Simulation summary

triclinic SrLaMnTiO₆ (space group #1) was studied in r²SCAN+U, where its mean electron mass equals 1.30 electron masses. Within r²SCAN+rVV10, monoclinic C₁₄H₁₂Cl₂N₂ (space group #14) is found to have a mean electron mass of 6.50 electron masses. Within r²SCAN+U+rVV10, triclinic K₂FeSnCl₆ (space group #2) is found to have a mean electron mass of 2.60 electron masses. Within r²SCAN+U+rVV10, monoclinic RbMgMnCl₅ (space group #15) is found to have a mean electron mass of 2.80 electron masses. Within r²SCAN+U, monoclinic Ba₂Ni₃F₁₀ (space group #12) is found to have a mean electron mass of 14.00 electron masses. Within r²SCAN+rVV10, orthorhombic Rb₂CoTiS₄ (space group #70) is found to have a mean electron mass of 2.30 electron masses. tetragonal NaCdPS₄ (space group #82) was studied in r²SCAN+rVV10, where its mean electron mass equals 0.93 electron masses. monoclinic KPuO(PO₄) (space group #15) was studied in r²SCAN, where its mean electron mass equals 4.20 electron masses. rhombohedral Na₈AmSi₆O₁₈ (space group #166) was studied in r²SCAN, where its mean electron mass equals 21.00 electron masses. monoclinic Na₂SrV₃O₉ (space group #14) was studied in r²SCAN+U, where its mean electron mass equals 11.00 electron masses. Within r²SCAN+U, monoclinic Rb₂SrV₃F₁₂ (space group #12) is found to have a mean electron mass of 7.70 electron masses. monoclinic ThWO₄(TeO₃) (space group #14) was studied in r²SCAN, where its mean electron mass equals 2.30 electron masses.